Calculated properties

[DFT-PBE] trigonal lithium aluminum disulfide [P3m1]: formation energy = -1.14 eV/atom
[DFT-PBEsol] CoNiSSe [P3m1], 1 + 1 superlattice: formation energy = -0.31 eV/atom
[DFT-PBEsol] rhombohedral ordered NaTa0.5Nb0.5O3 [R3]: formation energy = -2.67 eV/atom
[DFT (LDA)] hexagonal ordered Zr2CSe0.5S0.5 [P-6m2], m/n superlattice, m = 1, n = 1: formation energy = -1.48 eV/atom
[DFT-PBE] monoclinic ordered NiGe0.25Si0.75 [Pm]: formation energy = -0.45 eV/atom
[SevenNet-0 (machine-learned potential)] orthorhombic Zr2Mo [Fmmm]: formation energy = 0.08 eV/atom
[SCAN] orthorhombic ordered AlAs0.5P0.5 [Pmmm], m/n superlattice, m = 3, n = 3 (remark: doubtful: it includes the strain energy of another functional's geometry): formation energy = -0.31 eV/atom
[DFT-PBE] TaNbN2 [Pmm2] (remark: doubtful: it includes the strain energy of another functional's geometry): formation energy = -1.15 eV/atom
[SevenNet-l3i5 (machine-learned potential)] triclinic ordered Zr0.5Ti0.5SiN2O [P1], m/n superlattice, m = 1, n = 1: formation energy = -1.76 eV/atom
[DFT-PBEsol] orthorhombic ordered Mo0.5W0.5GeSi [Cmm2], m/n superlattice, m = 2, n = 2: formation energy = -0.27 eV/atom
[PBE+D3(BJ)] ordered In0.5Ga0.5S, nanosheet: formation energy = -0.56 eV/atom
[DFT-PBE] orthorhombic MnCrNi2As2 [Pmm2], m/n superlattice, m = 1, n = 1 (remark: doubtful: it includes the strain energy of another functional's geometry): formation energy = -0.08 eV/atom
[DFT-PBE] tetragonal Li4Cu2GeSb [P-4m2], m/n superlattice, m = 2, n = 2: formation energy = -0.38 eV/atom
[AM05] orthorhombic TaSbNb2C2S2 [Pmm2], m/n superlattice, m = 1, n = 1: formation energy = -0.37 eV/atom
[DFT (LDA)] monoclinic ordered NbAs0.5P0.5 [Cm] (remark: doubtful: it includes the strain energy of another functional's geometry): formation energy = -0.92 eV/atom
[PW91] tetragonal Y2PtAuZn2 [P4mm], m/n superlattice, m = 1, n = 1: formation energy = -0.68 eV/atom